We ran r2SCAN0 on AgCdPO4 (I-4, #82) (using the NaCdPO4 cell parameters) and found that its computed minimum direct band gap is 4.617 eV.

We ran MACE-MPA-0 (machine-learned potential) on orthorhombic GdScO3 (-2% uniaxial deformation along [001]) and found that its wavenumber of the lowest-lying optical phonon at the Brillouin zone centre (negative if imaginary) is 79.65 cm-1.

When MgScPtRh (F-43m, #216) is calculated with HISS (remark: without LO-TO splitting), the highest Γ-point phonon frequency is 309 cm-1.

We ran optB88-vdW on NaCu2 (Fd-3m, #227) and found that its volume per atom is 16 Å^3/atom.

When GaB2NAs2 (P3m1) (at 6 GPa) is calculated with PBEsol, the wavenumber of the lowest-lying optical phonon at the Brillouin zone centre (negative if imaginary) is 103.3 cm-1.

When Li2TiN2 (P-3m1, #164) (+2.4% uniaxial deformation along [1-100]) is calculated with r²SCAN, the strain energy per atom is 5.398 meV/atom and the tension-positive uniaxial stress is 8.092 GPa.

When W2Mo2Ir3Pt (Cmm2, #35) is calculated with HISS+SOC, the DOS within ~0.2 eV of E_F is 0.437 states/eV per atom.

When Sc3Zr (Cmmm, #65) is calculated with PET-OMat-S (machine-learned potential), the ΔE_f is 0.0 eV per atom.

We ran LDA on LaAl2Si2 (P-3m1) and found that its volume per atom is 21 Å^3/atom.

We ran HSE06 on HfTiRuZn (I4/mmm, #139) and found that its stiffness matrix element C33 is 206.1 GPa, its stiffness matrix element C44 is 85.08 GPa, its isotropic Poisson ratio (VRH) is 0.277, its aggregate compressional wave velocity V_P is 5.220 km/s, its polycrystalline transverse sound velocity is 2.901 km/s and its Debye temperature (elastic) is 380.1 K.

When YCu3As2 (P-3m1, #164) is calculated with r²SCAN, the wavenumber of the lowest-lying optical phonon at the Brillouin zone centre (negative if imaginary) is 76.60 cm-1.

We ran WC on B2NP (R3m, #160) (+3% equibiaxial strain in (10-10)) and found that its strain energy per atom is 25.95 meV/atom and its mean biaxial stress (tension positive) is 14.83 GPa.